Q: What does HLE16 give for tetragonal ScGa3Al2N6 in P-4m2, no. 115 (remark: doubtful)?
A: The hole mass (harmonic mean over directions) is 0.920 m_e.

Task: estimate the r2SCAN result for trigonal TlGa4AlP6 in P3m1, no. 156.
Answer: mean electron mass 0.28 electron masses

Q: What does HSE06 give for orthorhombic tin monosulfide in Cmc2_1, no. 36 (-4.5% (001) biaxial strain, out-of-plane dimension fixed)?
A: The calculated band gap is 0.99 eV.
As measured, unstrained SnS (Pnma) has a band gap of 1.07 eV.

Q: What does PET-MAD-S 1.6 (machine-learned potential) give for trigonal CaV2PdO8 in P-3, no. 147?
A: The volume is 13.3 Å³ per atom.

Q: What does PET-MAD-S 1.6 (machine-learned potential) give for hexagonal TaAu5 in P-62m, no. 189 (remark: without LO-TO splitting)?
A: The top optical phonon is 152 cm⁻¹.

Q: What does vdW-DF-cx give for monoclinic Ga3AlAsSb3 in Cm, no. 8 (using the Ga3AlPSb3 cell parameters)?
A: The calculated smallest direct gap is 0.285 eV.

Q: What does r2SCAN give for tetragonal Zn5SnSi in P4/mmm, no. 123 (using the Pd5SnSi cell parameters)?
A: The mean distance to the nearest neighbour is 2.564 Å and the mean distance from the Zn site to its first shell of neighbours is 2.678 Å.

Task: estimate the optB88-vdW result for trigonal In3NAs2 in P3m1, no. 156 (+2% (10-10) biaxial strain, out-of-plane dimension fixed).
Answer: density of states within about 0.2 eV of the Fermi level 0.142 states/eV per atom

Q: What does PBEsol give for tetragonal CaPd2P2 in P4/mmm, no. 123?
A: The elastic constant C33 is 233.4 GPa, the elastic constant C44 is 32.37 GPa, the Drude plasma energy (mean over directions) is 4.688 eV, the Drude plasma energy (in the basal plane) is 4.513 eV, the Drude plasma energy (along c) is 5.021 eV and the resistivity times mean free path, ρλ (mean over directions) is 15.51 10⁻¹⁶ Ω m².

Task: estimate the MS-B86bl result for rhombohedral Lu2BiSbO6 in R3, no. 146 (remark: doubtful: this method may have relaxed the cell to another structure than the given one).
Answer: calculated smallest direct gap 3.662 eV

Q: What does r2SCAN give for wurtzite magnesium telluride (under uniaxial strain of -3% in the [11-20] direction)?
A: The static permittivity is 7.3.
Measurements on unstrained MgTe (β, wurtzite, P63mc) find a static permittivity of 6.1.

Q: What does HSE06 give for RbFeF6 in R-3m (on the lattice of RbRuF6)?
A: The calculated band gap is 4.04 eV.

Q: What does BEEF-vdW give for orthorhombic W3RhAl4 in Cmmm, no. 65?
A: The volume is 15.1 Å³ per atom.

Task: estimate the HSE06 result for smithsonite (ZnCO3) in R-3c (at 3 GPa).
Answer: calculated band gap 5.89 eV

Q: What does r2SCAN give for tetragonal Ca2Se3 in I4_1md, no. 109?
A: The density is 4.223 g/cm³, the mean distance to the nearest neighbour is 2.738 Å, the lattice constant a is 5.745 Å, the lattice constant c is 15.11 Å and the mean distance from the Ca site to its first shell of neighbours is 3.231 Å.

Task: estimate the r2SCAN result for hexagonal Ru5Ni in P-6m2, no. 187 (at 10 GPa).
Answer: density of states within about 0.2 eV of the Fermi level 0.883 states/eV per atom

Q: What does PET-OMAD-S+D3(BJ) (machine-learned potential) give for trigonal InGa3Te3S in P3m1, no. 156 (-1% biaxial strain parallel to (0001))?
A: The lowest optical phonon at the zone centre (negative if imaginary) is 23.38 cm⁻¹.

Q: What does PBEsol give for RbLi2H3 in I4/mmm?
A: The static permittivity is 9.3.

Q: What does r2SCAN give for Ce2CuO4 in Cmce?
A: The density of states within about 0.4 eV of the Fermi level is 0.467 states/eV per atom, the spin polarisation near the Fermi level is 80.48 % and the largest spin moment on one atom is 0.743 μB.

Q: What does CHGNet 0.3.0 (machine-learned potential) give for hexagonal SiGe in P-6m2, no. 187?
A: The volume is 22.2 Å³ per atom.

Task: estimate the r2SCAN result for orthorhombic W2MoSi6 in C222, no. 21 (remark: without LO-TO splitting).
Answer: top optical phonon 423 cm⁻¹

Task: estimate the optB88-vdW result for trigonal HfSi2C3 in P3m1, no. 156.
Answer: energy of formation -0.18 eV per atom

Q: What does r2SCAN give for trigonal ScGa4AlP6 in P3m1, no. 156?
A: The static permittivity is 11.7.

Task: estimate the PET-MAD-S 1.6 (machine-learned potential) result for tetragonal BaSrCl4 in P4/nmm, no. 129 (m/n superlattice, m = 2, n = 2).
Answer: volume 30.7 Å³ per atom